Computed values

Calculations on Cu(001) on CeO$_{2}$(111) with r2SCAN+rVV10 with HSE06 band edges yield an n-type SBH of 0.80 eV.
With r2SCAN+rVV10 with HSE06 band edges, we obtain for I-4 InPS4(100) on P21/c La2Si2O7(001) a valence band offset (InPS$_{4}$ relative to La$_{2}$Si$_{2}$O$_{7}$) of 1.61 eV and a conduction band offset (InPS$_{4}$ relative to La$_{2}$Si$_{2}$O$_{7}$) of -1.87 eV.
Calculations on Ca(111) on Sc$_{2}$O$_{3}$(110) with r2SCAN+rVV10 yield an interfacial separation of 1.83 Å.
With r2SCAN meta-GGA, we obtain for PtTl on top of Al$_{2}$O$_{3}$ (remark: a learned potential made the glass) a vacuum work function of the electrode cleaved from the insulator of 3.808 eV and an unrelaxed work of adhesion of 0.307 J/m².
With r2SCAN with HSE06 band edges, we obtain for an AuCu/H-terminated diamond(100) Schottky contact (remark: this method failed its lab check) an n-type SBH of 4.96 eV and a p-type SBH of 0.34 eV.
With r2SCAN+rVV10, we obtain for AgGaS$_{2}$(101) on top of LaYO$_{3}$(100) a separation work of 1.26 J/m², a shortest film–substrate distance of 1.84 Å and an interfacial dipole of 1.83 eV.
With r2SCAN+rVV10 with HSE06 band edges, we obtain for a BeTe(110)/SiO$_{2}$(100) (P4$_{1}$2$_{1}$2) junction a valence band offset (BeTe relative to SiO$_{2}$) of 3.01 eV and a conduction band offset (BeTe relative to SiO$_{2}$) of -2.16 eV.
Calculations on Si$_{3}$N$_{4}$/SiGe with dielectric-dependent PBE0 (remark: a learned potential made the glass; this method failed its lab check) yield a calculated electronic band gap of the insulating layer of 4.655 eV.
With r2SCAN with HSE06 band edges, we obtain for Nb3Rh on diamond(110) (remark: this method failed its lab check) an n-type SBH of 4.32 eV and a p-type SBH of 0.98 eV.
With r2SCAN meta-GGA, we obtain for crystalline HfScN$_{2}$ on top of HfSiO$_{4}$, with 4.5 interfacial O atoms per nm² (remark: a learned potential made the glass; this method failed its lab check) an effective work function of the metal on the dielectric of 4.661 eV.
With r2SCAN+rVV10 with HSE06 band edges, we obtain for Re(0001) on K-ended KMgF3(001) (cubic perovskite structure) an n-type SBH of 5.68 eV.
With r2SCAN+rVV10 with HSE06 band edges, we obtain for FeS$_{2}$(100) with a Cu(100) overlayer (remark: this method failed a lab check: a barrier's change between two metals on one substrate) an n-type SBH of 0.42 eV and a p-type SBH of 1.82 eV.